At the r2SCAN level, a Zn atom (bonded to 4 O; 3.44 Å from the defect) at interstitial H (charge -1; as H on metal; nearest metals Zn at 1.7 Å, Zn at 1.9 Å, Zn at 2.0 Å, Zn at 3.1 Å and Zn at 3.4 Å) in a-In–Ga–Zn–O with cation ratio In:Ga:Zn = 1:3:6 (remark: such values missed their lab check; a learned potential made the glass; usually not the lowest form at this charge; includes a lasting rearrangement of the glass; the sign means little, as η is near 1) shows a quadrupole coupling C_Q of ⁶⁷Zn of -19.9 MHz and a field-gradient asymmetry η of 0.90. According to TASK, P_In near the Al2O3/In-terminated InP(001) interface (0.4 Å into the InP from interface 1, the upper cation-terminated (001) face of InP against Al2O3, at a site bonded to 3 O + 2 P) (remark: one site in one model; a metastable level in HSE06; the same calculation in HSE06 missed its lab check) has a transition level above valence band of InP (-1/-2) of 1.38 eV. According to RPBE//r2SCAN+rVV10, initially unpassivated 4H-SiC(11-20) with 1.9 nm⁻² adsorbed H (1.07 nm² cell) (remark: r2SCAN+rVV10 missed its lab check on level shifts) has a shift of the vacuum level from the unmodified surface (against the potential deep in the slab) of -0.15 eV. According to DLPNO-CCSD(T)/CBS//B3LYP-D4 plus ωB97M-V/SMD solvation, the reaction in water of the OH⁻ anion with the silicon nitride model compound Si(NH2)3-NH2 to break the Si–N bond (1 further explicit water, etchant at 1 mol/L, associative path) (remark: this method missed its lab check; a structure keeps a stray imaginary mode; with so few waters the separated reactants lie too high, so the etchant seems too reactive) has a Gibbs energy of the reactant complex relative to the separated reactants (25 °C) of 23.2 kJ/mol. According to LAK on r2SCAN geometries, a Ga atom (bonded to 4 O; 3.70 Å from the defect) at an O vacancy (charge +2; the missing O was bonded to 2 In and 1 Ga; nearest metals In at 2.3 Å, In at 2.3 Å, Ga at 3.2 Å, Ga at 3.3 Å and Ga at 3.3 Å) in a-In–Ga–Zn–O with cation ratio In:Ga:Zn = 1:1:2 (remark: such values missed their lab check; a learned potential made the glass; includes a lasting rearrangement of the glass) has a quadrupole coupling C_Q of ⁷¹Ga of 8.3 MHz. At the DD-r2SCAN level, the point defect Mn_B in zinc-blende boron arsenide (net spin 3 μB at charge +1 and 4 μB at charge 0) (remark: may be a broken-symmetry spin state; such values missed their lab check) shows a vertical emission energy if radiative (electron capture at charge +1) of 1.71 eV, a vertical photoionization energy (electron release from charge 0) of 1.86 eV and a vertical photoionization energy (hole release from charge +1) of 0.17 eV. According to RPBE ΔSCF on r2SCAN+rVV10 geometries, a C atom (bonded to 3 H and N; one of 8 alike) of intact adsorbed Zr(NMe2)4 on bare TiN(100) (coverage 0.86 per nm²) (remark: not checked against measurements; the hole is probably overscreened in this small cell) has a core-level C 1s binding-energy shift (relative to C bonded to 3 H and N in gaseous Zr(NMe2)4, a mean over 8 such atoms, after adding the adsorbate-free surface's work function) of -1.65 eV. At the DD-r2SCAN + one-dimensional multiphonon theory with HSE06 coupling level, the V_O–V_O complex in HfZrO4 (HZO) (space group Pc) (on the O site with 2 Hf + 1 Zr neighbours at a mean 2.11 Å and the O site with 2 Hf + 2 Zr neighbours at a mean 2.19 Å, net spin 1 μB at charge -1 and 0 μB at charge -2, in a metastable form at charge -1) (remark: one charge is never the lowest (negative U); such values missed their lab check badly, and real capture can be far faster) shows a direct multiphonon capture cross-section at 300 K (electron capture at charge -1) of 3.8e-16 cm². At the ωB97M-V/C-PCM//B3LYP-D4 level, the breaking of Si-C in SiH-CH2 at a Si4(CH2)6 cage corner, with H on all other corners, by HF2⁻ in water, as a cluster model of SiC (3 further explicit waters, etchant at 1 mol/L, direct path with no adduct) (remark: this method missed its lab check; the change with temperature is unreliable) shows a log10 of the Eyring rate per bond in s⁻¹ (80 °C, 1 mol/L of etchant) of -13.6. According to HSE06 on r2SCAN geometries, substitutional Zn on the Ga site at the P-core 30° Shockley partial in GaP (gallium phosphide) (space group F-43m) (Burgers vector 1/6⟨112⟩, line along ⟨110⟩, glide plane (111), core structure: glide set, with its core atoms paired along the line, one defect per 15.4 Å of line) (remark: the same calculation in r2SCAN missed its lab check in Si; includes the potential of a charged line, which depends on the cell) has a binding energy to the dislocation (positive if they attract, Fermi level 0.36 eV above the valence band) of 0.45 eV and a binding energy to the dislocation (positive if they attract, Fermi level 1.34 eV above the valence band) of 0.45 eV. At the rev-vdW-DF2 + harmonic transition-state theory level, B diffusion into the Si-terminated ZrSi2(021) surface (axes c < a < b, 1.6 B atoms/nm², from its most stable site on the surface to that up to 2.58 Å deep) (remark: not checked against measurements; the saddle leads to a state with a displaced host atom) shows a log10 of the rate constant in s⁻¹ (200 °C) of -0.3, a log10 of the rate constant in s⁻¹ (300 °C) of 2.1 and a log10 of the rate constant in s⁻¹ (400 °C) of 3.8. According to RPBE ΔSCF on r2SCAN+rVV10 geometries, an O atom (bonded to N) of intact adsorbed Co(CO)3(NO) on adsorbate-free Rh(111) (coverage 1.01 per nm²) (remark: its lab check passed, but had no case like this; at best metastable, as a reacted form is lower; a charge-transfer final state, so the main line may lie higher) has a core-level O 1s binding energy (from the Fermi level, calibrated to one measured line) of 532.72 eV. According to ωB97M-V/C-PCM//B3LYP-D4, the aqueous cleavage of the Si-N bond of Si(OSi(OH)3)(OH)2-NHSiH3 (a cluster model of nitride with silica on it) by HO2⁻ (keeping its O-O bond) (3 further explicit waters, etchant at 1 mol/L, an alternative to the lowest path found, associative path) (remark: this method missed its lab check; ωB97M-V's Si-N barriers are far below those from measured etch rates) has a Gibbs energy barrier at 25 °C (largest rise from the reactants or any minimum reached first) of 58.2 kJ/mol. At the harmonic transition-state theory on rev-vdW-DF2 level, the surface reaction *HF → *F + *H on the Ru(0001) surface already carrying 11.8 fluorine atoms per nm² (1.02 nm² cell) (remark: this method missed its lab check on clean surfaces' barriers) shows a log10 of the backward rate constant in s⁻¹ (300 °C, per site at unit coverages) of 8.0 and a log10 of the reaction probability per collision from the gas (300 °C, if the layer doesn't block it) of -11.2. At the HSE06 on r2SCAN geometries level, an O atom (bonded to 1 In and 2 Ga; 3.56 Å from the defect) at interstitial H (charge +1; as a hydroxyl; nearest metals In at 2.5 Å, In at 2.6 Å, In at 2.7 Å, In at 2.7 Å and Ga at 3.2 Å) in In-Ga-O in the amorphous phase (In:Ga at. ratio 2:1) (remark: such values missed their lab check; a learned potential made the glass) shows a quadrupole coupling C_Q of ¹⁷O of 5.41 MHz. According to HISS, C on O's site near the interface of amorphous SiO2 on amorphous InGaZnO4 (model 2) (1.7 Å into the amorphous SiO2 from interface 1) (remark: one site in one model; includes a wider rearrangement of the stack; an unsure charge correction; the same calculation in HSE06 missed its lab check) has a transition level above valence band of amorphous InGaZnO4 (+4/+1) of 2.42 eV. According to HSE06 ΔSCF on r2SCAN+rVV10 geometries, a surface Hf atom (bonded to 6 O; 0.8 Å below the adsorbate-free surface's top heavy atom) beside intact adsorbed HCOOH on clean monoclinic HfO2(001) surface (coverage 0.95 per nm²) (remark: its lab check passed, but had no case like this; the surface is metastable, as it has a lower form; at best metastable, as a reacted form is lower; a bond of the surface opens; less sure for a transition metal in a compound) has a core-level Hf 4f7/2 binding-energy shift (relative to the substrate's own line) of 0.19 eV. According to r2SCAN with semicore states, an O atom (bonded to 3 In and 1 Zn at 1.97 to 2.34 Å) in a-In–Ga–Zn–O with cation ratio In:Ga:Zn = 10:1:1 (defect-free, quenched sample 6) (remark: such values missed their lab check; a learned potential made the glass; the sign means little, as η is near 1) has a quadrupole coupling C_Q of ¹⁷O of -1.74 MHz. At the TASK on r2SCAN+rVV10 geometries level, 2H-MoTe2 (P63/mmc) with P on 1% of the Te sites (2.6×10²⁰ cm⁻³) (bulk layered crystal, periodic array of neutral dopants, at the undoped r2SCAN+rVV10 lattice, no spin-orbit coupling) (remark: not checked against measurements) shows a magnetic moment per dopant of 0.99 μB, a magnetic moment on P of 0.18 μB and a magnetic moment on P's neighbors of 0.22 μB. According to HSE06-D3(BJ)//r2SCAN+rVV10 with a ωB97M-V cluster correction, the reaction O-SiH3* + MeOH → O-SiH2(OMe)* + H2 (co-reactant's ligand exchange; following O-H* + SiH3(NiPr2) → O-SiH3* + HNiPr2; the grafted Si is bonded to one O of the surface) on α-cristobalite SiO2(101) with 4.9 single silanols per nm² (1.63 nm² cell) (remark: not checked against measurements) has an adsorption energy before reaction (negative if bound) of -0.74 eV, a reaction energy (from the separated reactants to the separated products) of -1.25 eV, a reaction energy (from the separated reactants to the adsorbed products, before desorption) of -1.31 eV and a desorption energy of the gaseous product of 0.07 eV. According to ωB97M-V/SMD//B3LYP-D4, the aqueous oxidation of the Ge-Ge bond of Ge(GeH3)(SiH3)(OH)-GeH3 (a cluster model of SiGe) by peracetic acid (3 further explicit waters, etchant at 1 mol/L, one-step oxidation) (remark: this method missed its lab check; ωB97M-V's barriers for Ge and SiGe are far above those from measured etch rates) has a gas-phase electronic part of the Gibbs energy barrier at 25 °C of 44.2 kJ/mol, a continuum solvation part of the Gibbs energy barrier at 25 °C of 14.9 kJ/mol and a thermal enthalpy part of the Gibbs energy barrier at 25 °C of -0.7 kJ/mol. According to HSE06 on r2SCAN geometries, S-doped 4H-SiC (P6₃mc, 3.0×10²¹ cm⁻³, 6.25% of Si sites substituted) (periodic array of neutral dopants, site beside 4 C (quasi-cubic), at the undoped r2SCAN lattice, site symmetry m, no spin-orbit coupling) (remark: not checked against measurements; other states lie between the host-like edges) has a theoretical change in the band gap on doping (between the host-like band edges) of -0.049 eV and a theoretical gap between the doped cell's filled and empty bands (at the sampled k-points) of 0.808 eV. At the HSE06 level, an O vacancy decorated with 2 F near the interface of amorphous HfO2 on amorphous SiO2 (model no. 2) (0.3 Å into the amorphous HfO2 from interface 1) (remark: one site in one model; a lower structure may be missing; not checked against measurements) shows a passivation reaction energy (negative if exothermic) exchanging atoms with F2 molecules (Fermi level at mid-gap of amorphous HfO2) of -7.93 eV and a passivation reaction energy (negative if exothermic) from 2 HF, releasing H2 (Fermi level at mid-gap of amorphous HfO2) of -2.12 eV. At the LAK on r2SCAN geometries level, an In atom (with a share of the trapped electrons; neighbours O at 2.05, 2.06 and 2.43 Å; nearest metal In at 2.91 Å; 2.26 Å from the defect) at an O vacancy (charge 0; the missing O was bonded to 3 In; nearest metals In at 2.3 Å, In at 2.3 Å, In at 2.4 Å, In at 2.8 Å and In at 3.2 Å) in In-Zn-O in the amorphous phase (In:Zn at. ratio 5:1) (remark: such values missed their lab check, which had only other elements; a learned potential made the glass) shows a quadrupole coupling C_Q of ¹¹⁵In of 451 MHz and a field-gradient asymmetry η of 0.25.